First-principles data

compound  space group  theory  remark  energy relative to the composition-weighted average of Sr₂RuCuZn₆ and Ca₂RuCuZn₆ in their C2/m forms [meV atom⁻¹]
SrCaRuCuZn6  Cm  MS-B86bl  doubtful: it includes the strain energy of another functional's geometry  0.875